Simulation summary

GGA-PBEsol gives GeSi2O6 in C222 (+0.5% uniaxial strain along [100]) (remark: doubtful) a hole effective mass (harmonic mean over directions) of 2.784 m_e.